Computed values

| formula | case | functional | remark | mean radius R1 of the first coordination shell of Be [Å] | magnitude of the Be off-centring from the lattice site [Å] | average bond length of the replaced host atom before doping [Å] |
|---|---|---|---|---|---|---|
| GaSb (F-43m) with 6.25% of the Ga atoms replaced by Be (1.1×10²¹ cm⁻³) | periodic array of neutral dopants, at the undoped r2SCAN+rVV10 lattice, site symmetry -43m | r2SCAN meta-GGA | not checked against measurements | 2.476 | 0.00 | 2.643 |